DFT results

Q: What does sX-LDA give for BaCu3O4 (Cmmm, #65) (+3% uniaxial strain along [001]) (remark: doubtful)?
A: The largest local magnetic moment (spin contribution) is 0.777 Bohr magnetons.

Q: What does HISS give for Ba2CrSbO6 (Fm-3m, #225)?
A: The largest local magnetic moment (spin contribution) is 2.636 Bohr magnetons.

Task: estimate the r2SCAN result for Cs2SrMnBr6 (P-3m1, #164).
Answer: largest local magnetic moment (spin contribution) 4.620 Bohr magnetons

Q: What does HSE06 give for Sr2MnSnO6 (I4/m, #87) (on the lattice of Sr2TiSnO6)?
A: The largest local magnetic moment (spin contribution) is 2.794 Bohr magnetons.

Q: What does r2SCAN give for cupric molybdate-III (remark: not the ground state)?
A: The largest local magnetic moment (spin contribution) is 0.686 Bohr magnetons.

Q: What does MS-PBEl give for SnVS3Se (P3m1, #156)?
A: The largest local magnetic moment (spin contribution) is 1.341 Bohr magnetons.

Q: What does PBEsol give for Ba2ZrMnO6 (Fm-3m) (remark: not the ground state)?
A: The largest local magnetic moment (spin contribution) is 2.479 Bohr magnetons.

Task: estimate the r2SCAN result for Mn5SSe3Te (R3m, #160) (remark: not the ground state).
Answer: largest local magnetic moment (spin contribution) 4.564 Bohr magnetons

Q: What does AM05 give for MgVO3 (Cmcm, #63)?
A: The largest local magnetic moment (spin contribution) is 0.978 Bohr magnetons.

Task: estimate the PBEsol+SOC result for CrSnO2 (P63/mmc, #194) (+1.5% biaxial strain in the (11-20) plane).
Answer: largest local magnetic moment (spin contribution) 2.837 Bohr magnetons and largest absolute orbital contribution to an atom's magnetic moment 0.037 Bohr magnetons

Task: estimate the HSE06 result for Na2CrSnI6 (R3, #146).
Answer: largest local magnetic moment (spin contribution) 3.822 Bohr magnetons

Q: What does PBEsol+U+SOC give for KFeO6Cl (P312, #149) (remark: doubtful: the run may have ended in a false, metastable or unconverged electronic or spin state)?
A: The largest local magnetic moment (spin contribution) is 2.216 Bohr magnetons and the largest absolute orbital contribution to an atom's magnetic moment is 0.655 Bohr magnetons.